GGA-PBEsol predicts that orthorhombic intermetallic NbCuNi6 (Cmmm, #65) (-3% (001) biaxial strain) has a density of states within about 0.2 eV of the Fermi energy of 0.976 states/eV per atom, an energy relative to the unstrained structure of 23.73 meV/atom and a mean biaxial stress (tension positive) of -11.38 GPa.